Computed values

1. gaseous boron tribromide (BBr3), Br atom (bonded to B; one of 3 alike), isolated molecule: r²SCAN+rVV10 Br–B bond length 1.90 angstrom